Calculated properties

[r²SCAN+rVV10] adsorbed Ir cluster of size n = 6 on Mo(110), most stable structure located, not reacted with the substrate (remark: this method missed its lab check): per-atom dissociation energy of the supported cluster into isolated adatoms = 0.26 eV, adatom detachment energy (one atom, final state an isolated adatom) = 0.34 eV, ΔE per atom relative to bulk metal = -0.10 eV, average binding energy per atom of the supported cluster, free-atom reference (positive = bound) = 7.68 eV, energy to split into supported clusters of 4 and 2 atoms = 0.72 eV, energy to split into supported clusters of 3 and 3 atoms = 0.76 eV
[harmonic transition-state theory on rev-vdW-DF2] the reaction Ta(NH)Cl2* → TaCl2* + NH* on N-terminated ε-TaN(10-11) (remark: this method missed its lab check on barriers; the saddle has no imaginary mode on a rigid slab; the barrier may be far too high, as the path may not begin at the reactant's lowest pose): base-10 logarithm of the forward reaction rate constant in s⁻¹ at 200 °C = 2.7, base-10 logarithm of the forward reaction rate constant in s⁻¹ at 300 °C = 4.4, base-10 logarithm of the forward reaction rate constant in s⁻¹ at 400 °C = 5.6, log10 of the reverse rate coefficient in s⁻¹ per surface site at 300 °C, for unit coverages of the reacting species = 8.0
[optB88-vdW//r²SCAN+rVV10] amorphous Si3N4 with 4.3 NH2 and 4.3 NH per nm², reaction [C4H11O3Si]* + Mo(CO)6 → [C4H11O3Si]Mo(CO)5* + CO at a full inhibitor layer of butyltrihydroxysilane (bound by Si(nBu)(OH)3 + NH2* → SiC4H11O3* + NH3; 3.4 per nm²), less one molecule per cell,, 1.16 nm² cell (remark: not checked against measurements; its edge-sharing tetrahedra may be unusually reactive; one patch of a glass that a learned potential made; the reference layer relaxed to a lower form; the slab has a lower form): adsorbed-product state energy with respect to the isolated reactants = -0.17 eV
[r²SCAN + transition-state theory with r²SCAN vibrations] the Al adatom on Al/Li-terminated L12 Al3Li(111), top atoms shifted to the lowest form found in the cut's own cell (remark: this method missed its lab check on pure metals' adatoms; its lowest form is Al on Li's site plus Li adatom; this form of the face wouldn't be stable in equilibrium): log10[Dd (cm²/s)] across [10-1] at T = 300 °C = -11.8, log10(δD_s / cm³ s⁻¹) at 100 °C across [10-1], stoichiometric crystal = -29.6, log10(δD_s / cm³ s⁻¹) at 300 °C across [10-1], stoichiometric crystal = -22.5, log10(δD_s / cm³ s⁻¹) at 400 °C across [10-1], stoichiometric crystal = -20.6
[r²SCAN] amorphous indium-zinc oxide (1:2 In:Zn), O atom (bonded to 3 In and 1 Zn; 2.71 Å from the defect) at an O vacancy holding one H (charge +1; as H on metal; the missing O was bonded to 4 In; nearest metals In at 1.9 Å, In at 2.2 Å, In at 2.5 Å, Zn at 2.9 Å and In at 2.9 Å) (remark: such values missed their lab check; a learned potential made the glass): electric quadrupole coupling constant C_Q of the O-17 nucleus = 2.96 MHz, electric field gradient asymmetry parameter = 0.56
[HSE] 4H-carborundum, B replacing C neighboring B replacing C, 4H polytype, charge +1, spin 1/2, on the quasi-cubic site of C and the quasi-cubic site of C, about C1 symmetry, nucleus: Si with 3 C at 1.88 to 1.89 Å and 1 B at 1.95 Å, 3.46 Å from the atom with the most spin (remark: probably depends on the cell's size; the isotropic part lacks core polarization): Si-29 contact hyperfine constant = 13.2 MHz, axial spin-dipolar term b of the ²⁹Si A-tensor (A∥ = a_iso + 2b) = -3.68 MHz
[r²SCAN-D4//PBE0-D3(BJ)] gas-phase reaction MoOBr2 → MoOBr + Br (remark: not checked against measurements): enthalpy change for the reaction at 298 K = 375.1 kJ mol⁻¹
[transition-state theory on rev-vdW-DF2//r²SCAN+rVV10] clean Ru(0001), reaction Ru(EtCp)2 → C14H17Ru* + H* (by C-H scission; Ru(EtCp)2 = bis(ethylcyclopentadienyl)ruthenium) at a full inhibitor layer of bis(dimethylamino)dimethylsilane (bound by SiMe2(NMe2)2 → SiC6H17N2* + ½ H2; 1.9 per nm²), less one molecule per cell,, 1.57 nm² periodic slab, gas held at 10 Pa (remark: not checked against measurements; an unconfirmed saddle; assumes that the H is carried off; with estimated vibrations): log10 of the net rate per site in s⁻¹ at 150 °C, ignoring competing reactions = 4.2, log10 of the net rate per site in s⁻¹ at 250 °C, ignoring competing reactions = 4.0, log10 of the net rate per site in s⁻¹ at 350 °C, ignoring competing reactions = 3.5
[r²SCAN] interstitial F in amorphous InGaZnO4 (cooled at 3 K/ps), charge -1, as a fluoride ion, with F bonded to In at 2.17 Å, In at 2.23 Å, Zn at 2.47 Å (remark: a learned potential made the glass): largest harmonic vibrational wavenumber with only the defect atoms free to move = 358 cm⁻¹, QTAIM charge of that F atom = -0.80 e
[optB88-vdW//r²SCAN+rVV10] amorphous SiO2 with 4.1 OH/nm², reaction O-H* + Hf(NMe2)4 → O-Hf(NMe2)3* + HNMe2 (Hf(NMe2)4 = tetrakis(dimethylamido)hafnium) at a full inhibitor layer of 1,2,4-triazole (bound by triazole + OH* → C2H2N3* + H2O; 3.4 per nm²), less one molecule per cell,, surface cell area 1.45 nm² (remark: not checked against measurements; one patch of a glass that a learned potential made; the slab has a lower form): adsorbed-product state energy with respect to the isolated reactants = -1.80 eV, energy of the separated products relative to the separated reactants = -1.37 eV
[transition-state theory on rev-vdW-DF2//r²SCAN+rVV10] clean W(110), tetrakis(tert-butoxo)hafnium adsorbed on a full inhibitor layer of pyridine (bound by pyridine → C5H4N* + ½ H2; 4.7 per nm²), less one molecule per cell,, 1.48 nm² periodic slab, gas held at 10 Pa (remark: not checked against measurements; with estimated vibrations): base-10 logarithm of the equilibrium fractional coverage of the intact adsorbate at 250 °C, without reactions = -6.9
[ωB97M-V//PBE0-D3(BJ)] the gas-phase reaction SiH2Br2 → SiBr2 + H2: ΔH(298 K) of reaction = 135.8 kJ mol⁻¹, G(products) − G(reactants) at 298 K and 1 bar = 98 kJ mol⁻¹, G(products) − G(reactants) at 500 K and 1 bar = 72 kJ mol⁻¹, G(products) − G(reactants) at 700 K and 1 bar = 46 kJ mol⁻¹
[rev-vdW-DF2] the reaction AlHCl2* → AlHCl* + Cl* on Al-terminated RuAl(100) (remark: this method puts whole depositions too far uphill): reaction energy for separately adsorbed reactants and products = 0.38 eV
[r²SCAN+rVV10//rev-vdW-DF2] SiBr3CH3(a) → SiBr2CH3(a) + Br(a) on the Si-terminated (111) face of TiSi2, Strukturbericht C54 (remark: the same calculation in rev-vdW-DF2 missed its lab check): activation barrier relative to the adsorbed reactant = 0.60 eV, energy of the activated complex relative to the reactant in the gas phase = 0.12 eV
[RPBE//r²SCAN+rVV10] GaN(0001) (0.75 ML OH and 0.25 ML H2O filling the Ga top sites) + 7.6 HCl adsorbed per nm², removal of one surface atom as GaCl3(g), 1.05 nm² supercell (remark: not checked against measurements; a rebuilt layer, which a real surface needn't reach; an upper bound; the polar slab has an unscreened field; the starting surface has a lower form): energy of removal at the most favourable site found, using surface ligands where any are needed = 0.61 eV
[PBE0-D3(BJ)//ωB97X-D3(BJ)] gaseous [AlMe2Cl]2, name: chlorodimethylaluminium dimer (remark: not checked against measurements): EA_ad (rearranged anion structure) = 0.65 eV, vertical photodetachment energy of the anion in its rearranged form = 3.27 eV